crystal; system; theory; remark; energy of the transition state relative to the neutral passivated site alone and a hole at the valence edge of 4H-SiC [eV]; energy of the final state relative to the neutral passivated site alone and a hole at the valence edge of 4H-SiC [eV]
Si3≡C• dangling bond near the Al₂O₃/4H-SiC(0001) interface; 0.9 Å into the 4H-SiC from interface 2, the C face, (000-1), of 4H-SiC against Al2O3, total charge +1, reaction: C-H → bare C + H in a nearby bond; hybrid DFT (HSE06); "one path at one site in one model; the bonds that change differ from those named; this method missed its lab check"; 2.94; 0.33